Within r2SCAN molecular dynamics, one impact of a neutral 25 eV He atom on pristine tungsten (100) surface (incidence along the surface normal, impact parameter 0.46 Å with respect to first-layer W and 1.80 Å with respect to W at 1.5 Å depth, surface temperature 0 K, depth counted downward from the top host atom) (remark: one trajectory, not a mean) is found to have an instantaneous penetration depth of the projectile at 13 fs of -1.37 angstrom, an instantaneous penetration depth of the projectile at 16.9 fs of -2.02 angstrom, an instantaneous penetration depth of the projectile at 20.8 fs of -2.70 angstrom, an instantaneous penetration depth of the projectile at 22.7 fs of -3.04 angstrom and an instantaneous penetration depth of the projectile at 26.6 fs of -3.73 angstrom. One impact of a neutral 25 eV Ar atom on Si3N4 (amorphous, with F and NH, rearranged) (θ = 0° from the surface normal, impact parameter b = 0.33 Å (H, depth 1.0 Å) and 0.78 Å (N, depth 1.8 Å), T_slab = 0 K, depth = 0 at the topmost host atom, negative above) was studied in r2SCAN molecular dynamics (remark: one trajectory, not a mean; a learned potential made the glass), where its instantaneous penetration depth of the projectile at 1.2 fs equals -1.97 angstrom, its instantaneous penetration depth of the projectile at 7.1 fs equals -1.32 angstrom, its instantaneous penetration depth of the projectile at 13 fs equals -0.67 angstrom, its instantaneous penetration depth of the projectile at 19.1 fs equals -0.05 angstrom, its instantaneous penetration depth of the projectile at 23.4 fs equals 0.33 angstrom and its instantaneous penetration depth of the projectile at 26.9 fs equals 0.59 angstrom. Within r2SCAN molecular dynamics, one impact of a neutral 5 eV Ar atom on graphite(0001) (incident at 45° from the normal, on a line that passes 1.42 Å from C at the top and 0.43 Å from C at the top, slab at 0 K, depths below the host's highest atom, negative above it) (remark: one trajectory, not a mean) is found to have an instantaneous penetration depth of the projectile at 1.3 fs of -3.30 angstrom, an instantaneous penetration depth of the projectile at 15.6 fs of -2.81 angstrom, an instantaneous penetration depth of the projectile at 28.6 fs of -2.40 angstrom, an instantaneous penetration depth of the projectile at 44.2 fs of -2.07 angstrom, an instantaneous penetration depth of the projectile at 62.4 fs of -2.04 angstrom and an instantaneous penetration depth of the projectile at 80.6 fs of -2.24 angstrom. One impact of a neutral 35 eV Ar atom on bromine-terminated silicon (100) in the 2×1 reconstruction (one Br at each end of every dimer) (incident along the normal, aimed at a point 0.1 Å from the middle of the widest gap between the top atoms, on a line that passes 1.90 Å from Si 1.2 Å below the top and 0.15 Å from Si 2.5 Å below the top, slab at 0 K, at the moment of the greatest force on the projectile) was studied in r2SCAN molecular dynamics (remark: the slab is thin for this impact; one trajectory, not a mean), where its depth of the impinging particle referenced to the topmost atom of the host (positive downwards) equals 1.18 angstrom. Within r2SCAN molecular dynamics, one impact of a neutral 6.8 eV Xe atom on pristine platinum (111) surface (45° off-normal incidence, aimed along a line 1.59 Å from one top-layer Pt atom and 1.69 Å from another, substrate temperature 0 K, depths relative to the highest substrate atom, negative above it) (remark: one trajectory, not a mean) is found to have an instantaneous penetration depth of the projectile at 113.7 fs of -1.90 angstrom, an instantaneous penetration depth of the projectile at 136.4 fs of -1.83 angstrom, an instantaneous penetration depth of the projectile at 193.3 fs of -2.31 angstrom, an instantaneous penetration depth of the projectile at 246.8 fs of -3.06 angstrom, an instantaneous penetration depth of the projectile at 299.8 fs of -3.82 angstrom and an instantaneous penetration depth of the projectile at 353.2 fs of -4.58 angstrom. One impact of a neutral 50 eV Ar atom on initially bare Cu(111), after adding 9.1 Cl per nm² (incident along the normal, aimed at a point 0.1 Å from the middle of the widest gap between the top atoms, on a line that passes 0.09 Å from Cu 0.5 Å below the top and 1.39 Å from Cu 2.5 Å below the top, slab at 0 K, depths below the host's highest atom, negative above it) was studied in r2SCAN molecular dynamics (remark: the pseudopotentials make the closest collision's repulsion too high; one trajectory, not a mean), where its instantaneous penetration depth of the projectile at 0.8 fs equals -3.49 angstrom, its instantaneous penetration depth of the projectile at 5 fs equals -2.84 angstrom, its instantaneous penetration depth of the projectile at 9.2 fs equals -2.19 angstrom, its instantaneous penetration depth of the projectile at 13.4 fs equals -1.54 angstrom, its instantaneous penetration depth of the projectile at 17.8 fs equals -0.90 angstrom and its instantaneous penetration depth of the projectile at 20.9 fs equals -0.60 angstrom. Within r2SCAN molecular dynamics, one impact of a neutral 25 eV F atom on fluorinated (-111) facet of m-HfO2 carrying 18.3 F per nm² (perpendicular impact on a slab at 0 K, lateral offsets of 1.14 Å from F lying 1.0 Å above the uppermost host atom and 1.30 Å from Hf lying 0.5 Å below it, depth positive below that atom) (remark: one trajectory, not a mean) is found to have an instantaneous penetration depth of the projectile at 0.6 fs of -3.54 angstrom, an instantaneous penetration depth of the projectile at 4.5 fs of -2.91 angstrom, an instantaneous penetration depth of the projectile at 8.5 fs of -2.28 angstrom, an instantaneous penetration depth of the projectile at 12.6 fs of -1.65 angstrom, an instantaneous penetration depth of the projectile at 17 fs of -1.05 angstrom and an instantaneous penetration depth of the projectile at 21.6 fs of -0.47 angstrom. Within r2SCAN molecular dynamics, one impact of a neutral 5 eV F atom on bare Ru(0001) (incident along the normal, aimed at a point 0.1 Å from the highest Ru atom, on a line that passes 0.10 Å from Ru at the top and 1.48 Å from Ru 2.0 Å below the top, slab at 0 K, depths below the host's highest atom, negative above it) (remark: one trajectory, not a mean) is found to have an instantaneous penetration depth of the projectile at 1.1 fs of -2.96 angstrom, an instantaneous penetration depth of the projectile at 8.3 fs of -2.33 angstrom, an instantaneous penetration depth of the projectile at 15 fs of -1.70 angstrom, an instantaneous penetration depth of the projectile at 20.7 fs of -1.37 angstrom, an instantaneous penetration depth of the projectile at 27.4 fs of -1.70 angstrom and an instantaneous penetration depth of the projectile at 36.7 fs of -2.32 angstrom.